Calculated properties

Formula & Symmetry & System & Theory & Lowest Γ-point phonon frequency excluding acoustic modes (imaginary reported as negative) [cm^-1] \\
\hline
PdCoGe$_{4}$ & R$\bar{3}$m, No. 166 & -1% biaxial strain in the (0001) plane & PET-OMat-S (machine-learned potential) & 72.15 \\
C49 HfGe$_{2}$ & - & +1.5% biaxial strain in the (001) plane & GGA-PBEsol & 73.72 \\
NiZrF6 & Fm-3m & -1.5% biaxial strain in the (001) plane & HSE06 hybrid DFT & -70.75 \\
Cr$_{3}$Sr$_{2}$As$_{2}$O$_{2}$ & I$\bar{4}$m2, No. 119 & -3% biaxial strain in the (001) plane & GGA-PBEsol & 63.43 \\